Q: What does r2SCAN meta-GGA give for an O atom (bonded to 2 In and 2 Zn; 3.15 Å from the defect) at interstitial H (charge +1; as a hydroxyl; nearest metals Zn at 2.3 Å, In at 2.6 Å, In at 2.7 Å, In at 2.8 Å and In at 2.8 Å) in a-InZnO (In:Zn = 2:1) (remark: such values missed their lab check; a learned potential made the glass)?
A: The ¹⁷O C_Q is 1.46 MHz and the quadrupole asymmetry parameter η is 0.79.

Task: estimate the r2SCAN with semicore states result for an O atom (bonded to 2 In and 2 Zn at 1.89 to 2.15 Å) in a-InZnO (In:Zn = 1:1) (pristine structure from quench run 4) (remark: such values missed their lab check; a learned potential made the glass).
Answer: ¹⁷O C_Q 1.61 MHz

Q: What does HSE06 on r2SCAN geometries give for an O atom (bonded to 1 In and 2 Ga; 3.24 Å from the defect) at interstitial H (charge +1; as a hydroxyl; nearest metals Ga at 2.4 Å, Ga at 2.5 Å, In at 2.5 Å, Ga at 2.8 Å and Ga at 2.9 Å) in a-InGaO (In:Ga = 1:5) (remark: such values missed their lab check; a learned potential made the glass)?
A: The ¹⁷O C_Q is 5.29 MHz.

Task: estimate the r2SCAN meta-GGA result for an O atom (bonded to 2 In and 1 Ga; 3.79 Å from the defect) at an O vacancy (charge +2; the missing O was bonded to 2 In and 1 Zn; nearest metals In at 1.9 Å, In at 2.3 Å, Zn at 2.4 Å, Ga at 3.4 Å and Ga at 3.5 Å) in amorphous InGaZnO4 (remark: such values missed their lab check; a learned potential made the glass; includes a lasting rearrangement of the glass).
Answer: ¹⁷O C_Q 6.24 MHz and quadrupole asymmetry parameter η 0.27

Q: What does r2SCAN meta-GGA give for an O atom (bonded to 1 In and 3 Zn at 1.96 to 2.22 Å) in amorphous 1:1:4 indium-gallium-zinc oxide (pristine structure from quench run 1) (remark: such values missed their lab check; a learned potential made the glass)?
A: The ¹⁷O C_Q is -3.47 MHz and the quadrupole asymmetry parameter η is 0.23.

Task: estimate the r2SCAN with semicore states result for an O atom (bonded to 2 In, 1 Ga and 1 Zn at 1.98 to 2.22 Å) in amorphous 2:2:1 indium-gallium-zinc oxide (pristine structure from quench run 6) (remark: such values missed their lab check; a learned potential made the glass).
Answer: ¹⁷O C_Q -2.44 MHz

Task: estimate the r2SCAN with semicore states result for an O atom (bonded to 1 In and 2 Ga at 1.84 to 2.15 Å) in amorphous In-Ga oxide (In:Ga = 1:2) (defect-free, quenched sample 1) (remark: such values missed their lab check; a learned potential made the glass).
Answer: ¹⁷O C_Q 4.98 MHz

Q: What does HSE06 on r2SCAN geometries give for an O atom (bonded to 1 In and 3 Zn at 1.92 to 2.58 Å) in a-InZnO (In:Zn = 1:3) (pristine structure from quench run 1) (remark: such values missed their lab check; a learned potential made the glass)?
A: The ¹⁷O C_Q is 4.24 MHz.

Task: estimate the r2SCAN meta-GGA result for an O atom (bonded to 1 Ga and 2 Zn; 2.71 Å from the defect) at an O vacancy (charge +2; the missing O was bonded to 2 Ga and 1 Zn; nearest metals Ga at 1.9 Å, Ga at 2.0 Å, Zn at 2.2 Å, Zn at 3.1 Å and Ga at 3.2 Å) in a-GaZnO (Ga:Zn = 1:1) (remark: such values missed their lab check; a learned potential made the glass).
Answer: ¹⁷O C_Q 4.77 MHz and quadrupole asymmetry parameter η 0.68

Task: estimate the HSE06 on r2SCAN geometries result for an O atom (bonded to 3 In at 2.10 to 2.15 Å) (the lower in coupling of 2 such) in amorphous 10:1:1 indium-gallium-zinc oxide (pristine structure from quench run 2) (remark: such values missed their lab check; a learned potential made the glass).
Answer: ¹⁷O C_Q 2.19 MHz

Q: What does LAK on r2SCAN geometries give for an O atom (bonded to 4 In; 2.77 Å from the defect) at an O vacancy (charge +2; the missing O was bonded to 1 In and 2 Ga; nearest metals Ga at 2.3 Å, In at 2.5 Å, Ga at 2.6 Å, In at 3.1 Å and In at 3.6 Å) in amorphous 2:1:1 indium-gallium-zinc oxide (remark: such values missed their lab check; a learned potential made the glass)?
A: The ¹⁷O C_Q is -1.66 MHz.

Task: estimate the LAK on r2SCAN geometries result for an O atom (bonded to 2 In and 2 Zn; 3.38 Å from the defect) at an O vacancy (charge 0; the missing O was bonded to 2 In and 2 Zn; nearest metals Zn at 1.6 Å, In at 1.7 Å, In at 2.4 Å, Zn at 2.4 Å and Zn at 3.7 Å) in amorphous In-Ga-Zn oxide (In:Ga:Zn = 2:1:3) (remark: such values missed their lab check; a learned potential made the glass).
Answer: ¹⁷O C_Q -0.98 MHz

Task: estimate the HSE06 on r2SCAN geometries result for an O atom (bonded to 1 In and 3 Ga; to 3 Ga without the defect; 3.34 Å from the defect) at an O vacancy holding one H (charge -1; as H on metal; the missing O was bonded to 1 In and 2 Ga; nearest metals In at 1.5 Å, Ga at 1.7 Å, Ga at 2.7 Å, Ga at 3.5 Å and In at 3.7 Å) in amorphous In-Ga oxide (In:Ga = 1:1) (remark: such values missed their lab check; a learned potential made the glass; metals trap two of the electrons, and in HSE06 such forms are almost never as stable as charge +1).
Answer: ¹⁷O C_Q 2.09 MHz

Task: estimate the LAK on r2SCAN geometries result for an O atom (bonded to 2 In and 1 Ga; 2.99 Å from the defect) at an O vacancy (charge 0; the missing O was bonded to 4 In; nearest metals In at 1.7 Å, In at 1.9 Å, In at 2.4 Å, In at 2.7 Å and In at 3.5 Å) in amorphous 4:1:1 indium-gallium-zinc oxide (remark: such values missed their lab check; a learned potential made the glass).
Answer: ¹⁷O C_Q 4.19 MHz

Q: What does HSE06 on r2SCAN geometries give for an O atom (bonded to 2 In and 1 Zn; 3.58 Å from the defect) at interstitial H (charge +1; as a hydroxyl; nearest metals Zn at 2.4 Å, In at 2.7 Å, In at 2.7 Å, In at 2.7 Å and Ga at 3.4 Å) in amorphous 3:1:2 indium-gallium-zinc oxide (remark: such values missed their lab check; a learned potential made the glass)?
A: The ¹⁷O C_Q is 3.57 MHz.

Task: estimate the r2SCAN with semicore states result for an O atom (bonded to 4 In at 2.13 to 2.53 Å) in a-InGaO (In:Ga = 3:1) (pristine structure from quench run 1) (remark: such values missed their lab check; a learned potential made the glass).
Answer: ¹⁷O C_Q 2.50 MHz